Relaxed structures from a DFT study of the gas-phase protolysis TaI5 + CH3SH → Ta(CH3S)I4 + HI

They can include metastable forms and fragments. Learned potentials proposed many of the starting structures.

A free molecule (1 C, 3 H, 4 I, 1 S and 1 Ta atoms, singlet), relaxed in ωB97X-D3(BJ):
10
pbc="F F F"
Ta 1.215 -0.751 0.464
C -1.59 1.101 -0.62
H -1.665 0.488 -1.526
H -2.206 0.667 0.176
H -1.927 2.125 -0.835
S 0.132 1.245 -0.088
I 3.227 0.904 0.933
I -0.979 -2.123 -0.088
I 2.576 -2.049 -1.348
I 1.217 -1.606 2.932

The reactants' complex (1 C, 4 H, 5 I, 1 S and 1 Ta atoms, singlet), relaxed in ωB97X-D3(BJ):
12
pbc="F F F"
Ta 1.06 -1.076 0.691
I -0.7 -2.337 -0.862
I 2.558 0.814 1.851
I 2.772 -1.115 -1.343
I -0.944 -0.486 2.374
I 1.969 -3.106 2.013
C -1.486 1.07 -1.094
H -2.103 0.561 -0.342
H -1.854 2.086 -1.288
H -1.484 0.494 -2.027
S 0.221 1.18 -0.534
H -0.008 1.915 0.563
